Computed values

beta-Si3N4 [P63/m], Si on N's site next to Ti on Si's site, charge 0, spin 1/2, on the N site with 3 Si at a mean 1.73 Å, about Cs symmetry, nucleus: N with 3 Si at 1.75 to 1.85 Å and 1 Ti at 2.35 Å, 2.35 Å from the atom with the most spin
functional: DD-PBE0 on HSE06 geometries
¹⁴N Fermi contact hyperfine constant: -2.92 MHz
dipolar hyperfine coupling T of ¹⁴N (A∥ = A_iso + 2T): -0.30 MHz
C_Q(¹⁴N): -1.22 MHz
Voronoi atomic spin population ρ: 0.010 electrons

AlN, Si–vacancy complex (SiAl–VAl), charge -1, spin 1/2, about C1 symmetry, nucleus: N with 3 Al at 1.87 to 1.88 Å, with the most spin
functional: PBEsol on HSE06 geometries
¹⁴N Fermi contact hyperfine constant: 18.8 MHz
dipolar hyperfine coupling T of ¹⁴N (A∥ = A_iso + 2T): 27.5 MHz
C_Q(¹⁴N): 3.84 MHz
Voronoi atomic spin population ρ: 0.613 electrons

GaN, Sr incorporated on the Ga sublattice (SrGa), charge +1, spin 1, about Cs symmetry, nucleus: N with 3 Ga at 1.96 to 1.99 Å and 1 Sr at 2.34 Å, with the most spin, mean of 2 alike
functional: hybrid DFT (HSE06)
¹⁴N Fermi contact hyperfine constant: 15.0 MHz
dipolar hyperfine coupling T of ¹⁴N (A∥ = A_iso + 2T): 18.5 MHz
C_Q(¹⁴N): 3.99 MHz
η: 0.03
Voronoi atomic spin population ρ: 0.788 electrons
s contribution to the site's PAW-sphere spin magnetisation: 0.021 electrons

h-BN [P6_3/mmc, No. 194], Be–Be complex (BeB–BeB), at the measured lattice, charge +1, spin 3/2, about C1 symmetry, nucleus: N with 2 B at 1.46 Å and 1 Be at 1.67 Å, 2.55 Å from the atom with the most spin
functional: hybrid DFT (HSE06)
¹⁴N Fermi contact hyperfine constant: 9.71 MHz
dipolar hyperfine coupling T of ¹⁴N (A∥ = A_iso + 2T): 10.2 MHz
C_Q(¹⁴N): 4.41 MHz
η: 0.46
Voronoi atomic spin population ρ: 0.634 electrons
s contribution to the site's PAW-sphere spin magnetisation: 0.018 electrons

monoclinic HfO2, Ta–N complex (Ta_Hf–N_i), charge -3, spin 1/2, about C1 symmetry, nucleus: N with 1 Ta at 2.10 Å, 3 Hf at 2.12 to 2.23 Å and 1 O at 2.38 Å, part of the defect, 2.1 Å from the atom with the most spin
functional: PBEsol on HSE06 geometries
¹⁴N Fermi contact hyperfine constant: -2.17 MHz
dipolar hyperfine coupling T of ¹⁴N (A∥ = A_iso + 2T): 1.42 MHz
Voronoi atomic spin population ρ: 0.039 electrons

HfZrO4 [Pc], Al on Hf's site next to N on O's site, polar orthorhombic phase, Hf and Zr in alternate (001) planes, charge +3, spin 1/2, on the O site with 2 Hf and 1 Zr at a mean 2.11 Å, about C1 symmetry, nucleus: N with 2 O at 1.32 to 1.34 Å and 1 Al at 1.94 Å, part of the defect and with the most spin
functional: hybrid DFT (HSE06)
¹⁴N Fermi contact hyperfine constant: 44.0 MHz
dipolar hyperfine coupling T of ¹⁴N (A∥ = A_iso + 2T): 35.3 MHz
C_Q(¹⁴N): 4.80 MHz
η: 0.47
Voronoi atomic spin population ρ: 0.578 electrons
s contribution to the site's PAW-sphere spin magnetisation: 0.022 electrons

GaAs, N–S complex (NAs–SAs), charge 0, spin 1/2, about Cs symmetry, nucleus: N with 4 Ga at 2.04 to 2.08 Å, part of the defect, 2.08 Å from the atom with the most spin
functional: DD-PBE0 on HSE06 geometries
remark: this charge is never the stable one; probably depends on the cell's size
¹⁴N Fermi contact hyperfine constant: 106 MHz
dipolar hyperfine coupling T of ¹⁴N (A∥ = A_iso + 2T): 1.75 MHz
C_Q(¹⁴N): -0.28 MHz
Voronoi atomic spin population ρ: 0.082 electrons

Si2N2O [Cmc2_1, No. 36], Ni incorporated on the Si sublattice (NiSi), charge +1, spin 5/2, about C1 symmetry, nucleus: N with 2 Si at 1.75 Å and 1 Ni at 1.85 Å, 1.85 Å from the atom with the most spin
functional: PBEsol on HSE06 geometries
¹⁴N Fermi contact hyperfine constant: 8.12 MHz
dipolar hyperfine coupling T of ¹⁴N (A∥ = A_iso + 2T): 3.33 MHz
C_Q(¹⁴N): 1.25 MHz
Voronoi atomic spin population ρ: 0.632 electrons